crystal & symmetry & theory & result \\
\hline
KLaGeF6 & P3, trigonal & DFT (PBEsol) & calculated density 4.388 g cm⁻³; average nearest-neighbour interatomic distance 2.233 Å; lattice parameter along the a axis 6.543 Å; unit-cell parameter c 3.721 Å; mean Ge-site bond distance (CN = 9) 2.623 Å \\
AgHgBiF6 & P3, trigonal & DFT (r2SCAN) & heat of formation -1.97 eV atom⁻¹ \\